Computed values

Task: estimate the r2SCAN result for Al$_{2}$Mg$_{3}$Se$_{6}$ (space group R3, rhombohedral).
Answer: hole eff. mass (directional harmonic avg.) 1.570 mₑ

Q: What does r2SCAN+D3(BJ) give for F$_{5}$H$_{2}$In (space group P1, triclinic) (remark: doubtful)?
A: The hole eff. mass (directional harmonic avg.) is 4.679 mₑ.

Task: estimate the PBEsol result for O$_{8}$SnSr$_{6}$ (space group Fm$\bar{3}$m, cubic).
Answer: hole eff. mass (directional harmonic avg.) 1.217 mₑ, Hill-averaged shear modulus G$_{H}$ 54.49 GPa, Young's modulus (Voigt–Reuss–Hill average) 136.4 GPa, C$_{11}$ 174.0 GPa and C$_{12}$ 50.14 GPa

Q: What does LDA give for Br$_{2}$ITl (space group C2/m, monoclinic)?
A: The hole eff. mass (directional harmonic avg.) is 0.973 mₑ.

Task: estimate the r2SCAN result for YIn2AlN4 (space group Cmmm) (remark: doubtful: two programs disagree under PBEsol).
Answer: hole eff. mass (directional harmonic avg.) 0.466 mₑ

Q: What does LAK give for ordered Rb$_{0.5}$Cs$_{0.5}$ISe$_{3}$ (space group Pm, monoclinic) (remark: doubtful)?
A: The hole eff. mass (directional harmonic avg.) is 1.091 mₑ.

Q: What does PBEsol+D3(BJ) give for ordered K$_{0.5}$Na$_{0.5}$CuSe (space group P$\bar{3}$m1, trigonal)?
A: The hole eff. mass (directional harmonic avg.) is 0.136 mₑ.

Q: What does LDA give for AgOSY (space group R$\bar{3}$m, rhombohedral)?
A: The hole eff. mass (directional harmonic avg.) is 1.400 mₑ.

Task: estimate the LAK result for Al4AsSb3 (space group P3m1).
Answer: hole eff. mass (directional harmonic avg.) 0.260 mₑ

Q: What does N12 give for ordered CuGaS$_{0.5}$Te$_{1.5}$ (space group C2, monoclinic)?
A: The hole eff. mass (directional harmonic avg.) is 0.225 mₑ, the Hill-averaged shear modulus G$_{H}$ is 28.17 GPa, the Young's modulus (Voigt–Reuss–Hill average) is 72.63 GPa, the Voigt-Reuss-Hill Poisson ratio ν$_{VRH}$ is 0.289 and the speed of sound (longitudinal, polycrystalline) is 4.064 km s⁻¹.

Q: What does mBEEF give for Al$_{2}$InLuO$_{6}$ (space group P$\bar{3}$m1, trigonal)?
A: The hole eff. mass (directional harmonic avg.) is 1.731 mₑ.

Task: estimate the optB86b-vdW result for Br$_{6}$PtRa (space group R$\bar{3}$m, rhombohedral).
Answer: hole eff. mass (directional harmonic avg.) 1.199 mₑ

Task: estimate the LDA result for KLaO$_{4}$RbY (space group P2/m, monoclinic).
Answer: hole eff. mass (directional harmonic avg.) 1.108 mₑ, Hill-averaged shear modulus G$_{H}$ 47.27 GPa, Young's modulus (Voigt–Reuss–Hill average) 120.1 GPa, maximum zone-centre phonon frequency ω$_{max}$ of the modelled cell 489.4 cm^-1, E$_{mix}$ (ref. K$_{2}$LaYO$_{4}$ and Rb$_{2}$LaYO$_{4}$, both P2/m) 0.173 meV/atom and Voigt-Reuss-Hill Poisson ratio ν$_{VRH}$ 0.270

Task: estimate the SOGGA result for RaPbSe2 (space group R-3m, No. 166).
Answer: hole eff. mass (directional harmonic avg.) 0.501 mₑ, Hill-averaged shear modulus G$_{H}$ 22.14 GPa, Young's modulus (Voigt–Reuss–Hill average) 57.18 GPa, C$_{11}$ 72.40 GPa and C$_{12}$ 24.14 GPa

Task: estimate the LDA result for ordered MgGeP$_{1.5}$Sb$_{0.5}$ (space group C2, monoclinic).
Answer: hole eff. mass (directional harmonic avg.) 0.203 mₑ

Task: estimate the mBJ result for Na$_{2}$Sb$_{2}$Th (space group P$\bar{3}$m1, trigonal) (remark: doubtful).
Answer: hole eff. mass (directional harmonic avg.) 0.923 mₑ

Task: estimate the GAM result for ordered CsBr$_{0.75}$I$_{0.25}$ (space group Cmmm, orthorhombic) (remark: doubtful).
Answer: hole eff. mass (directional harmonic avg.) 1.944 mₑ

Q: What does r2SCAN give for Mg5S4Se (space group I4/mmm)?
A: The hole eff. mass (directional harmonic avg.) is 0.509 mₑ.

Q: What does LDA give for InO$_{12}$Y$_{7}$ (space group Pm, monoclinic) (remark: doubtful)?
A: The hole eff. mass (directional harmonic avg.) is 2.260 mₑ.

Q: What does TPSS give for CaS2 (space group I4/mcm)?
A: The hole eff. mass (directional harmonic avg.) is 0.469 mₑ.

Task: estimate the PBEsol result for ordered Mg$_{0.5}$Zn$_{0.5}$SiP$_{2}$ (space group I$\bar{4}$, tetragonal).
Answer: hole eff. mass (directional harmonic avg.) 0.304 mₑ, Hill-averaged shear modulus G$_{H}$ 41.75 GPa, Young's modulus (Voigt–Reuss–Hill average) 107.5 GPa, maximum zone-centre phonon frequency ω$_{max}$ of the modelled cell 477.9 cm^-1, E$_{mix}$ (ref. MgSiP$_{2}$ and ZnSiP$_{2}$, both I$\bar{4}$2d) 17.15 meV/atom and Voigt-Reuss-Hill Poisson ratio ν$_{VRH}$ 0.287

Task: estimate the MVS result for AuLa$_{2}$LiO$_{2}$Te$_{2}$ (space group P$\bar{4}$m2, tetragonal).
Answer: hole eff. mass (directional harmonic avg.) 0.498 mₑ

Task: estimate the PBEsol result for Cd5PbSSe5 (space group R3).
Answer: hole eff. mass (directional harmonic avg.) 0.855 mₑ, Hill-averaged shear modulus G$_{H}$ 9.31 GPa, Young's modulus (Voigt–Reuss–Hill average) 26.23 GPa, C$_{11}$ 60.44 GPa and C$_{12}$ 40.82 GPa

Q: What does r2SCAN give for GaAl2As2Sb (space group P3m1)?
A: The hole eff. mass (directional harmonic avg.) is 0.191 mₑ.